{"compound": "orthorhombic Al3Ca2", "space_group": "Fdd2", "system": "(100) facet, slab thickness = 12.7 Å", "method": "DFT-HSE06", "calculated band gap [eV]": 0.0}
{"compound": "orthorhombic SnCu2S2Se", "space_group": "Cmc2_1", "method": "DFT-HSE06", "calculated band gap [eV]": 0.6}
{"compound": "tetragonal PtTa", "space_group": "P4/mmm", "system": "(110) facet, slab thickness = 13.8 Å", "method": "DFT-PBEsol", "calculated band gap [eV]": 0.0, "experiment": "bulk PtTa (phase not stated): band gap = 0 eV (a metal, no gap)"}
{"compound": "orthorhombic ZnNi4O5", "space_group": "Immm", "system": "(001) facet, slab thickness = 21.9 Å", "method": "DFT-HSE06", "remark": "not the ground state", "calculated band gap [eV]": 1.9}